According to DFT (PBEsol), a slab cut parallel to the (311) plane of AuGe₂ (thickness t ≈ 8 Å) has a theoretical bandgap of 0.0 eV.
At the PBE0@PBE level, the (11-20) surface of NaAlSSe [R3m] (12.6 Å film) shows a theoretical bandgap of 3.7 eV.
According to PBE0, monoclinic Bi₄SeS₅ [Pm] has a theoretical bandgap of 1.6 eV.
Experiment gives bulk MgSe (zinc blende, F-43m) a band gap of 4.05 eV (300 K). At the HSE06@PBE level, a (110)-oriented zinc-blende MgSe surface [F4̄3m] (12.6 Å thick) shows a theoretical bandgap of 3.7 eV.
At the DFT (PBEsol) level, a (110)-oriented monoclinic Mo₃W₂Ta₂ surface [C2/m] (4.4 Å thick) shows a theoretical bandgap of 0.0 eV.
Experimentally, bulk Ga2Se3 (β, Cc) has a band gap of 1.96 eV (300 K, indirect, electroabsorption). At the HSE06@PBE level, a (0001)-oriented hexagonal Ga₂Se₃ surface [P6₁22] (6.4 Å thick) shows a theoretical bandgap of 2.6 eV.
Experimentally, NaTaO3 (phase not stated) has a band gap of 4.0 eV (powder, NiO-loaded photocatalyst). According to mBJ, NaTaO3 [R-3c] has a theoretical bandgap of 4.1 eV.
Experimentally, bulk SnSe2 (CdI2 type (C6), P-3m1) has a band gap of 1.0 eV (indirect). At the HSE06@PBE level, a nanosheet of 1T-SnSe₂ (4-layer slab) shows a theoretical bandgap of 1.2 eV.